HSE06 run on NiIrO₄ (Cmmm) finished: m_e* (lightest direction) = 0.52 m0, conduction-band effective mass along the heaviest axis = 9.0 m0, density of states effective mass for electrons = 2.2 m0, conduction band effective density of states N_c at 300 K = 8.1e+19 cm⁻³, hole effective mass = 1.3 m0, m_h* in the lightest direction = 0.96 m0
HSE06 + SOC run on Cu₂HgGeTe₃S (Cm) finished: m_e* (lightest direction) = 0.15 m0, conduction-band effective mass along the heaviest axis = 0.22 m0, density of states effective mass for electrons = 0.17 m0, conduction band effective density of states N_c at 300 K = 1.7e+18 cm⁻³, hole effective mass = 0.32 m0, m_h* in the lightest direction = 0.16 m0
HSE06 run on ScIrO₄ (P2₁/c) finished: m_e* (lightest direction) = 1.9 m0, conduction-band effective mass along the heaviest axis = 11 m0, density of states effective mass for electrons = 3.9 m0, conduction band effective density of states N_c at 300 K = 1.9e+20 cm⁻³, hole effective mass = 4.2 m0, m_h* in the lightest direction = 2.9 m0
HSE06 run on Bi₆RuO₁₂ (P-1) finished: m_e* (lightest direction) = 0.54 m0, conduction-band effective mass along the heaviest axis = 6.5 m0, density of states effective mass for electrons = 1.2 m0, conduction band effective density of states N_c at 300 K = 3.1e+19 cm⁻³, hole effective mass = 2.4 m0, m_h* in the lightest direction = 1.3 m0
HSE06 + SOC run on Ag₆SiO₄(SO₄) (I4₁/amd) finished: m_e* (lightest direction) = 0.50 m0, conduction-band effective mass along the heaviest axis = 0.73 m0, density of states effective mass for electrons = 0.63 m0, conduction band effective density of states N_c at 300 K = 1.3e+19 cm⁻³, hole effective mass = 1.3 m0, m_h* in the lightest direction = 1.2 m0
HSE06 + SOC run on Cu₃AsSe₂S₂ (C2) finished: m_e* (lightest direction) = 0.34 m0, conduction-band effective mass along the heaviest axis = 0.47 m0, density of states effective mass for electrons = 0.58 m0, conduction band effective density of states N_c at 300 K = 1.1e+19 cm⁻³, hole effective mass = 0.58 m0, m_h* in the lightest direction = 0.39 m0
HSE06 + SOC run on Al₆C₃N₂ (R-3m) finished: m_e* (lightest direction) = 0.29 m0, density of states effective mass for electrons = 2.0 m0, conduction band effective density of states N_c at 300 K = 7.1e+19 cm⁻³, hole effective mass = 2.0 m0, m_h* in the lightest direction = 1.3 m0, hole DOS mass m_dh = 3.9 m0
HSE06 run on VCoP (Pnma) finished: m_e* (lightest direction) = 0.83 m0, conduction-band effective mass along the heaviest axis = 2.3 m0, density of states effective mass for electrons = 2.0 m0, conduction band effective density of states N_c at 300 K = 7.3e+19 cm⁻³, hole effective mass = 1.6 m0, m_h* in the lightest direction = 0.97 m0
HSE06 + SOC run on Rh₂MoO₆ (P4₂/mnm) finished: m_e* (lightest direction) = 0.72 m0, conduction-band effective mass along the heaviest axis = 0.90 m0, density of states effective mass for electrons = 0.74 m0, conduction band effective density of states N_c at 300 K = 1.6e+19 cm⁻³, hole effective mass = 2.1 m0, m_h* in the lightest direction = 1.5 m0
HSE06 + SOC run on Ag₂SnSe₃ (Imm2) finished: m_e* (lightest direction) = 0.046 m0, conduction-band effective mass along the heaviest axis = 0.12 m0, density of states effective mass for electrons = 0.064 m0, conduction band effective density of states N_c at 300 K = 4.1e+17 cm⁻³, hole effective mass = 0.47 m0, m_h* in the lightest direction = 0.19 m0
HSE06 run on MnIn₂Ti₂S₆ (C2/m) finished: m_e* (lightest direction) = 0.64 m0, conduction-band effective mass along the heaviest axis = 1.2 m0, density of states effective mass for electrons = 0.97 m0, conduction band effective density of states N_c at 300 K = 2.4e+19 cm⁻³, hole effective mass = 0.27 m0, m_h* in the lightest direction = 0.12 m0
HSE06 + SOC run on BaZn(CO₃)F₂ (P6₃/m) finished: m_e* (lightest direction) = 0.52 m0, conduction-band effective mass along the heaviest axis = 0.58 m0, density of states effective mass for electrons = 0.53 m0, conduction band effective density of states N_c at 300 K = 9.6e+18 cm⁻³, hole effective mass = 31 m0, m_h* in the lightest direction = 30 m0
HSE06 run on 2H-TaS₂ finished: m_e* (lightest direction) = 1.7 m0, conduction-band effective mass along the heaviest axis = 22 m0, density of states effective mass for electrons = 7.4 m0, conduction band effective density of states N_c at 300 K = 5.1e+20 cm⁻³, hole effective mass = 1.6 m0, m_h* in the lightest direction = 1.2 m0
HSE06 + SOC run on Cu₂SnSeS₂ (Cmc2₁) finished: m_e* (lightest direction) = 0.11 m0, conduction-band effective mass along the heaviest axis = 0.15 m0, density of states effective mass for electrons = 0.12 m0, conduction band effective density of states N_c at 300 K = 1e+18 cm⁻³, hole effective mass = 0.74 m0, m_h* in the lightest direction = 0.38 m0
HSE06 + SOC run on ZnMoN2 (P63mc) finished: m_e* (lightest direction) = 0.29 m0, conduction-band effective mass along the heaviest axis = 0.60 m0, density of states effective mass for electrons = 1.1 m0, conduction band effective density of states N_c at 300 K = 3e+19 cm⁻³, hole effective mass = 0.55 m0, m_h* in the lightest direction = 0.49 m0
HSE06 + SOC run on Cu₂ZrTe₃ (C2/m) finished: m_e* (lightest direction) = 0.27 m0, conduction-band effective mass along the heaviest axis = 3.4 m0, density of states effective mass for electrons = 1.3 m0, conduction band effective density of states N_c at 300 K = 3.5e+19 cm⁻³, hole effective mass = 0.32 m0, m_h* in the lightest direction = 0.16 m0